DFT results

m-HfO2 (110) slab in vacuum (P21/c, 8 cation layers), NH3 coverage of 1 per 38 Å² on each side by one-shot HSE06 on r2SCAN+rVV10 orbitals and geometries (remark: not checked against measurements; sensitive to the arrangement of H; the k-mesh can miss a band edge) => E_ea relative to the bulk conduction-band edge (mean of both sides) -0.16 eV
freestanding (110)-oriented ZrO2 thin film 8 cation layers thick, cut from the ferroelectric orthorhombic Pca2_1 phase, P ∥ c, 2 × (O → 2 F) per face, 37 Å² cell by r2SCAN+rVV10 (remark: not checked against measurements; the k-mesh can miss a band edge) => E_ea relative to the bulk conduction-band edge (mean of both sides) 5.11 eV
m-Hf0.5Zr0.5O2 (-111) slab in vacuum (P21/c, 5 cation layers), Hf and Zr on alternating planes, each surface covered with 1 HF per 44 Å² cell by r2SCAN+rVV10 (remark: not checked against measurements; sensitive to the arrangement of H; the k-mesh can miss a band edge) => E_vac − E_CBM(bulk) at the surface with the higher vacuum level 2.56 eV, depth of the bulk conduction band minimum below vacuum on the lower-vacuum-level side 2.48 eV
a free-standing (100) film of 6 cation layers cut from rutile (P42/mnm) TiO2, 2×2 cell, with 3 × (O replaced by NH) on each face per 54 Å² cell by one-shot HSE06 on r2SCAN+rVV10 orbitals and geometries (remark: not checked against measurements; sensitive to the arrangement of H; one-shot gaps come out too wide in this compound; the k-mesh can miss a band edge) => E_vac − E_CBM(bulk) at the surface with the higher vacuum level 3.11 eV, depth of the bulk conduction band minimum below vacuum on the lower-vacuum-level side 3.08 eV